With r2SCAN and r2SCAN+rVV10, we obtain for TaBiBa₂S₆ [C2/m] (remark: has imaginary modes) an electronic permittivity of 10.5, a refractive index of 3.24, a birefringence of 0.093, a reflectance below the gap of 0.279, an electronic polarisability of 47.0 Å³ per formula unit and a highest polar longitudinal frequency of 363 cm-1.

Calculations on SnCaO₃ [P2₁/c] with DFT (r2SCAN) yield an electronic permittivity of 3.77, an ionic permittivity of 9.99, a refractive index of 1.94, a birefringence of 0.052, a reflectance below the gap of 0.102 and an electronic polarisability of 7.39 Å³ per formula unit.

Calculations on HgTl₂SiSe₄ [I-42m] with r2SCAN and r2SCAN+rVV10 yield an electronic permittivity of 8.63, an ionic permittivity of 16.2, a refractive index of 2.94, a birefringence of 0.192, a reflectance below the gap of 0.242 and an electronic polarisability of 36.7 Å³ per formula unit.

Calculations on V2MoO8 [Cmm2] with hybrid DFT (HSE06) yield an electronic permittivity of 5.24, a refractive index of 2.29, a birefringence of 0.574, a reflectance below the gap of 0.154 and an electronic polarisability of 19.8 Å³ per formula unit.

Calculations on UPd₃K₂S₆ [Fmmm] with PBEsol+U yield an electronic permittivity of 7.05, an ionic permittivity of 10.5, a refractive index of 2.66, a birefringence of 0.694, a reflectance below the gap of 0.205 and an electronic polarisability of 45.2 Å³ per formula unit.

Calculations on MgBi₂Te₄ [R-3m] with r2SCAN and r2SCAN+rVV10 yield an electronic permittivity of 15.9, an ionic permittivity of 32.6, a refractive index of 3.99, a birefringence of 0.512, a reflectance below the gap of 0.359 and an electronic polarisability of 45.3 Å³ per formula unit.

Calculations on Mo₂CrLiO₈ [P-1] with hybrid DFT (HSE06) yield an electronic permittivity of 3.77, a refractive index of 1.94, a birefringence of 0.062, a reflectance below the gap of 0.102 and an electronic polarisability of 17.9 Å³ per formula unit.

Calculations on WCu₂O₄ [P-1] with DFT (r2SCAN) yield an electronic permittivity of 6.47, an ionic permittivity of 5.21, a refractive index of 2.54, a birefringence of 0.205, a reflectance below the gap of 0.190 and an electronic polarisability of 13.5 Å³ per formula unit.

Calculations on CeH₂P₂O₆ [P-3m1] with hybrid DFT (HSE06) yield an electronic permittivity of 3.16, a refractive index of 1.78, a birefringence of 0.178, a reflectance below the gap of 0.078 and an electronic polarisability of 14.8 Å³ per formula unit.

Calculations on Ba2La2ZnW2O12 [R-3] with hybrid DFT (HSE06) yield an electronic permittivity of 4.30, a refractive index of 2.07, a birefringence of 0.101, a reflectance below the gap of 0.122 and an electronic polarisability of 32.2 Å³ per formula unit.

Calculations on ZnYCsTe₃ [Cmcm] with hybrid DFT (HSE06) yield an electronic permittivity of 5.86, a refractive index of 2.42, a birefringence of 0.377, a reflectance below the gap of 0.173 and an electronic polarisability of 31.5 Å³ per formula unit.

With hybrid DFT (HSE06), we obtain for AlPSe₄ [P-42c] an electronic permittivity of 5.19, a refractive index of 2.28, a birefringence of 0.005, a reflectance below the gap of 0.152 and an electronic polarisability of 23.0 Å³ per formula unit.

Calculations on MgSr₃Sb₂O₉ [P-3m1] with DFT (r2SCAN) (remark: has imaginary modes) yield an electronic permittivity of 3.71, a refractive index of 1.93, a birefringence of 0.008, a reflectance below the gap of 0.100, an electronic polarisability of 21.6 Å³ per formula unit and a highest polar longitudinal frequency of 807 cm-1.

Calculations on PtSiS [Pca2₁] with DFT (r2SCAN) yield an electronic permittivity of 13.6, an ionic permittivity of 4.23, a refractive index of 3.68, a birefringence of 0.011, a reflectance below the gap of 0.328 and an electronic polarisability of 9.45 Å³ per formula unit.

With DFT (r2SCAN), we obtain for ZrCu₂Ba₂S₅ [C2/m] an electronic permittivity of 7.74, an ionic permittivity of 20.5, a refractive index of 2.78, a birefringence of 0.412, a reflectance below the gap of 0.222 and an electronic polarisability of 36.9 Å³ per formula unit.

With r2SCAN and r2SCAN+rVV10, we obtain for VAg₃S₄ [P-43m] an electronic permittivity of 5.48, an ionic permittivity of 0.47, a refractive index of 2.34, a birefringence of 0.000, a reflectance below the gap of 0.161 and an electronic polarisability of 29.7 Å³ per formula unit.

Calculations on NaSO₂ [P2/c] with hybrid DFT (HSE06) yield an electronic permittivity of 2.77, a refractive index of 1.67, a birefringence of 0.316, a reflectance below the gap of 0.062 and an electronic polarisability of 5.25 Å³ per formula unit.

Calculations on CuC₄ONH₇Cl [C2/m] with hybrid DFT (HSE06) yield an electronic permittivity of 2.69, a refractive index of 1.64, a birefringence of 0.139, a reflectance below the gap of 0.059 and an electronic polarisability of 13.0 Å³ per formula unit.

With hybrid DFT (HSE06), we obtain for BaBiO₄B [Pnma] an electronic permittivity of 3.67, a refractive index of 1.92, a birefringence of 0.191, a reflectance below the gap of 0.099 and an electronic polarisability of 12.2 Å³ per formula unit.

With r2SCAN+rVV10 and PBEsol+U, we obtain for CrPSe₄ [C2/m] an electronic permittivity of 11.1, an ionic permittivity of 1.63, a refractive index of 3.33, a birefringence of 1.096, a reflectance below the gap of 0.290 and an electronic polarisability of 25.9 Å³ per formula unit.

Calculations on Cr₃Ba₅O₁₂F [P6₃] with hybrid DFT (HSE06) yield an electronic permittivity of 3.26, a refractive index of 1.81, a birefringence of 0.022, a reflectance below the gap of 0.082 and an electronic polarisability of 37.8 Å³ per formula unit.

With r2SCAN and r2SCAN+rVV10, we obtain for Bi₂Cs₃Br₉ [P-3m1] an electronic permittivity of 3.89, an ionic permittivity of 5.63, a refractive index of 1.97, a birefringence of 0.005, a reflectance below the gap of 0.107 and an electronic polarisability of 62.0 Å³ per formula unit.

Calculations on monoclinic double perovskite CrSr₂SbO₆ [C2/m] with hybrid DFT (HSE06) yield an electronic permittivity of 4.03, a refractive index of 2.01, a birefringence of 0.012, a reflectance below the gap of 0.112 and an electronic polarisability of 14.7 Å³ per formula unit.

Calculations on Cr₃InMn₂Se₈ [R-3m] with hybrid DFT (HSE06) yield an electronic permittivity of 8.50, a refractive index of 2.92, a birefringence of 0.075, a reflectance below the gap of 0.239 and an electronic polarisability of 53.9 Å³ per formula unit.